{"formula": "Ge(001) contacted by PdZn", "xc": "r²SCAN with HSE06 band edges", "remark": "this method failed its lab check", "Schottky barrier height for electrons [eV]": 0.59, "Schottky barrier height for holes [eV]": 0.06}
{"formula": "4H-SiC(000-1) contacted by NbIr3", "xc": "r²SCAN with HSE06 band edges", "remark": "this method failed its lab check", "Schottky barrier height for electrons [eV]": 0.71, "Schottky barrier height for holes [eV]": 2.42}
{"formula": "ZrSi on In2AsP(001)", "xc": "r²SCAN with HSE06 band edges", "remark": "this method failed a lab check: a barrier's change between two contacts on one III–V crystal; this method failed a lab check: a barrier's change between two nitrides or other such compounds on Si or Ge", "Schottky barrier height for electrons [eV]": 0.01, "Schottky barrier height for holes [eV]": 0.74}
{"formula": "Bi(0001)–LaScO3(100) interface", "xc": "r²SCAN+rVV10 with HSE06 band edges", "Schottky barrier height for electrons [eV]": 2.95}
{"formula": "Ir(001) on Sr-ended SrHfO3(010) (orthorhombic perovskite structure)", "xc": "r²SCAN+rVV10 with HSE06 band edges", "Schottky barrier height for electrons [eV]": 2.52}
{"formula": "amorphous Si0.7Ti0.3O2 on GaN", "xc": "r²SCAN with hybrid band edges", "remark": "a learned potential made the glass; this method failed a lab check: barrier for electrons", "conduction band offset (CBO, Si0.7Ti0.3O2 minus GaN) [eV]": 1.641}
{"formula": "cubic BaO(100) contacted by hexagonal V2AlC(0001)", "xc": "r²SCAN+rVV10 with HSE06 band edges", "remark": "this method failed a lab check: a barrier's change between two metals on one substrate", "Schottky barrier height for electrons [eV]": 0.67, "Schottky barrier height for holes [eV]": 2.56}
{"formula": "GaN(0001) contacted by ZrH", "xc": "r²SCAN with HSE06 band edges", "remark": "this method failed its lab check", "Schottky barrier height for electrons [eV]": -0.40, "Schottky barrier height for holes [eV]": 3.56}
{"formula": "Si(001) contacted by ErSi, with Ba segregation", "xc": "r²SCAN with HSE06 band edges", "remark": "this method failed its lab check; 4f levels left out", "Schottky barrier height for electrons [eV]": 0.44, "Schottky barrier height for holes [eV]": 0.68}
{"formula": "amorphous Ca0.6Ti0.4O1.4 on GaN", "xc": "r²SCAN with hybrid band edges", "remark": "a learned potential made the glass; this method failed a lab check: barrier for electrons", "conduction band offset (CBO, Ca0.6Ti0.4O1.4 minus GaN) [eV]": 1.575}
{"formula": "Si(111) contacted by TiSi, with Ga segregation", "xc": "r²SCAN with HSE06 band edges", "remark": "this method failed its lab check", "Schottky barrier height for electrons [eV]": 0.59, "Schottky barrier height for holes [eV]": 0.53}
{"formula": "P substituting for Ge or Si at the C49-TiSi2(010)/Si0.5Ge0.5(001) interface", "case": "1.62 × 10¹⁴ atoms per square centimeter", "xc": "r²SCAN", "remark": "an idealized interface; this method failed its lab check", "Schottky barrier height for electrons, φBn [eV]": 0.46, "p-type Schottky barrier height [eV]": 0.13}
{"formula": "Ti(0001) on HfO2(110) (polar orthorhombic hafnia structure)", "xc": "r²SCAN+rVV10 with HSE06 band edges", "Schottky barrier height for electrons [eV]": 1.66}
{"formula": "Ga2AsSb(110) contacted by Ga", "xc": "r²SCAN with HSE06 band edges", "remark": "this method failed a lab check: a barrier's change between two contacts on one III–V crystal; this method failed a lab check: a barrier's change between two nitrides or other such compounds on Si or Ge", "Schottky barrier height for electrons [eV]": 0.31, "Schottky barrier height for holes [eV]": 0.10}
{"formula": "Si(001) contacted by ScSi, with Er segregation", "xc": "r²SCAN with HSE06 band edges", "remark": "this method failed its lab check; 4f levels left out", "Schottky barrier height for electrons [eV]": 0.27, "Schottky barrier height for holes [eV]": 0.85}
{"formula": "amorphous Ti0.7Hf0.3O1.71N0.19 on InGaP2", "xc": "r²SCAN with hybrid band edges", "remark": "a learned potential made the glass; this method failed its lab check", "conduction band offset (CBO, Ti0.7Hf0.3O1.71N0.19 minus InGaP2) [eV]": 0.681, "valence band offset (VBO, barrier for holes from InGaP2 into Ti0.7Hf0.3O1.71N0.19) [eV]": 1.821}